RhCa2SbO6 (P2_1/c) was studied in DFT (r2SCAN), where its bulk over shear modulus equals 2.13, its longitudinal sound speed equals 7.07 km/s, its transverse sound speed equals 3.80 km/s, its mean sound speed equals 4.24 km/s, its Debye temperature equals 556 K and its minimum lattice thermal conductivity equals 1.6 W/(m K).